Simulation summary

When interstitial H near the Si(001)/Al<sub>2</sub>O<sub>3</sub> interface (Al<sub>2</sub>O<sub>3</sub> on the lower Si(001) face, interface 2, 7.9 Å into the Si, bonded to 2 Si for q = +1, to 1 Si for q = -1) is calculated with hybrid DFT (HSE06) (remark: one site in one model; a metastable level; its depth differs with its charge; this method missed its lab check; includes rebonding), the unrelaxed charge transition level (+1 → 0, initial-state geometry) with respect to the valence band top of Si is 1.09 eV, the lattice relaxation energy following the vertical +1 → 0 transition is 0.22 eV, the unrelaxed charge transition level (0 → +1, initial-state geometry) with respect to the valence band top of Si is 0.79 eV, the lattice relaxation energy following the vertical 0 → +1 transition is 0.08 eV and the mass-weighted atomic displacement on charge capture or emission, ΔQ (+1/0) is 5.2 amu^½ Å.

When interstitial Si near the interface of Si4O5N2 on Si(001) (1.6 Å into the Si from interface 1, bonded to 1 N + 1 O + 1 Si at charge +2, bonded to 2 Si at charge -1) is calculated with hybrid DFT (HSE06) (remark: one site in one model; one charge is only metastable; the defect moves or rebonds away from this site; its depth differs with its charge; this method missed its lab check; includes rebonding), the unrelaxed charge transition level (-1 → 0, initial-state geometry) with respect to the valence band top of Si is 1.01 eV, the lattice relaxation energy following the vertical -1 → 0 transition is 1.07 eV and the mass-weighted atomic displacement on charge capture or emission, ΔQ (0/-1) is 18.4 amu^½ Å.

We ran hybrid DFT (HSE06) on interstitial H near the Si(001)/HfSiO<sub>4</sub> interface (HfSiO<sub>4</sub> on the lower Si(001) face, interface 2, 7.9 Å into the Si, bonded to 2 Si for q = +1, to 1 Si for q = -1) (remark: one site in one model; a metastable level; this method missed its lab check) and found that its unrelaxed charge transition level (+1 → 0, initial-state geometry) with respect to the valence band top of Si is 0.92 eV, its lattice relaxation energy following the vertical +1 → 0 transition is 0.09 eV, its unrelaxed charge transition level (0 → +1, initial-state geometry) with respect to the valence band top of Si is 0.76 eV, its lattice relaxation energy following the vertical 0 → +1 transition is 0.08 eV and its mass-weighted atomic displacement on charge capture or emission, ΔQ (+1/0) is 1.4 amu^½ Å.